Computed values

Sr2Pt4Ga3As in P-4m2
functional: r2SCAN
average partial charge on strontium by Bader partitioning: 1.44 e
average partial charge on platinum by Bader partitioning: -1.09 e
average partial charge on gallium by Bader partitioning: 0.53 e
average partial charge on arsenic by Bader partitioning: -0.11 e

Mn2CoAu in P4/mmm
functional: r2SCAN
average partial charge on manganese by Bader partitioning: 0.68 e
average partial charge on cobalt by Bader partitioning: -0.41 e
average partial charge on gold by Bader partitioning: -0.96 e

Ba2GaSn2 in C2/m, 119Sn Mössbauer spectrum
functional: r2SCAN
average isomer shift relative to CaSnO3 or SnO2: 2.11 mm/s

Co3Ge in P6_3/mmc
functional: r2SCAN
modulus of the germanium nuclear quadrupole coupling e²Qq/h: 5.97 MHz
highest ν_NQR(Ge): 0.995 MHz

Ni3RhIr in P-1
functional: r2SCAN
rhodium site moment: 0.65 μ_B
iridium site moment: 0.56 μ_B

Ac3Pt4Si2 in C2/m
functional: r2SCAN
computed energy gap including spin-orbit interaction: 0.00 eV

K3Nd2YSe6 in C2/m
functional: r2SCAN+rVV10
nearest-neighbour Y–Se distance: 2.89 Å
nearest-neighbour Nd–Se distance: 2.96 Å
nearest-neighbour K–Se distance: 3.27 Å

Na2YPuO6 in R3
functional: r2SCAN
electron DOS effective mass: 10 m₀
electron effective density of states (Nc) at 300 K: 8.4e+20 cm^-3
energy offset of the next same-spin conduction band: 0.00 eV
effective mass of a hole (m*_h): 4.1 m₀
hole DOS effective mass: 12 m₀
hole effective density of states (Nv) at 300 K: 1e+21 cm^-3

C8H8N4O2 in P-1
functional: r2SCAN+rVV10
computed direct band gap: 3.01 eV

CsGaSnS4 in P2_1/m
functional: r2SCAN+rVV10
electron DOS effective mass: 1.9 m₀
electron effective density of states (Nc) at 300 K: 6.5e+19 cm^-3
energy distance from the lowest conduction band to the next: 0.07 eV
effective mass of a hole (m*_h): 1.1 m₀
hole DOS effective mass: 2.6 m₀
hole effective density of states (Nv) at 300 K: 1.1e+20 cm^-3

PtTeSe4 in C2/m
functional: r2SCAN+rVV10
Pugh's ratio B/G: 2.17
speed of sound (longitudinal): 2.83 km s⁻¹
v_t: 1.51 km s⁻¹
average speed of sound: 1.69 km s⁻¹
Debye temperature: 172 K
glass limit of κ_lat: 0.38 W m-1 K-1

K2BeMnCl6 in R32
functional: HSE06
computed direct band gap: 5.45 eV